Calculated properties

gallium aluminum phosphide GaAl$_{5}$P$_{6}$ (Cm), (100)-plane biaxial strain: +2% | GFN1-xTB (tight binding) | strain energy per atom: 5.227 meV per atom | average in-plane stress (σ$_{xx}$ + σ$_{yy}$)/2 (tensile > 0): 1.896 GPa
WCoSr4O8 (#65) | PBE+U | mean atomic volume: 15 Å³ per atom
hafnium molybdenum nitride Hf$_{3}$Mo$_{2}$N$_{5}$ (Immm) | DFT (PBE) | crystallographic density D$_{x}$: 11.90 g/cc | mean NN distance: 2.215 Å | cell length a: 3.123 Å | b lattice parameter: 4.434 Å | unit-cell edge length c: 16.07 Å | mean distance between the molybdenum site and the 6 closest atoms: 2.255 Å
zirconium molybdenum aluminum nitride Zr$_{3}$Mo$_{2}$AlN$_{6}$ (P3m1), +1.5% axial strain in the [0001] direction | r²SCAN+SOC | mean density of states in a window of roughly ±0.4 eV centred on E$_{F}$: 0.334 states/eV per atom
ZnMgAsCl, two-dimensional structure, in-plane ε$_{xx}$ = ε$_{yy}$ = -0.5% | hybrid DFT (HSE06) | calculated band gap: 1.5 eV
α-Ti (P6$_{3}$/mmc) | PW91 | mean density of states in a window of roughly ±0.2 eV centred on E$_{F}$: 1.094 states/eV per atom | Fermi-surface average of v$_{F}$: 2.709 10⁵ m/s
Ti3Ta3Al2C4 (P3m1) | r²SCAN+rVV10+SOC (remark: doubtful: it includes the strain energy of another functional's geometry) | enthalpy of formation: -0.8 eV atom⁻¹
NiHgO2 (P21/c) | DFT (PBEsol) | mean atomic volume: 13 Å³ per atom
calcium strontium hafnium oxide CaSrHf$_{2}$O$_{6}$ (P4/mmm) | DFT (PBEsol) (remark: without LO-TO splitting) | highest optical phonon frequency at Γ: 830 cm⁻¹
scandium bismuth ruthenium oxide ScBiRu$_{2}$O$_{6}$ (P4/mmm) | DFT (r2SCAN) (remark: doubtful) | mean density of states in a window of roughly ±0.2 eV centred on E$_{F}$: 0.309 states/eV per atom
Hg$_{3}$SSe$_{2}$ (I$\bar{4}$m2) | DFT (r2SCAN) | isotropic shear modulus μ (Hill approximation): 13.43 GPa | E$_{Hill}$: 37.11 GPa | c$_{11}$: 76.11 GPa | c$_{12}$: 33.59 GPa | c$_{13}$: 47.44 GPa | c$_{33}$: 61.26 GPa
Cu2YGaS4 (I-4) | DFT (PBEsol) | mean atomic volume: 20 Å³ per atom
hafnium titanium tin oxide HfTiSn$_{2}$O$_{8}$ (I$\bar{4}$2m) | HSEsol | calculated band gap: 3.7 eV
AlB2-type NbB$_{2}$ (P6/mmm), +2% axial strain in the [0001] direction | SevenNet-l3i5 (machine-learned potential) | lowest ω$_{opt}$(Γ) (< 0 if imaginary): 300.1 cm⁻¹
indium gallium phosphide InGa$_{2}$P$_{3}$ (Imm2), at 4 gigapascals | GFN1-xTB (tight binding) | mean atomic volume: 22 Å³ per atom
ordered NbW$_{0.5}$Mo$_{0.5}$ (Cmm2), -0.8% axial strain in the [100] direction | DFT (PBE) | mean density of states in a window of roughly ±0.2 eV centred on E$_{F}$: 0.661 states/eV per atom | Fermi-surface average of v$_{F}$: 6.108 10⁵ m/s | strain energy per atom: 1.177 meV per atom | uniaxial stress σ (positive in tension): -2.260 GPa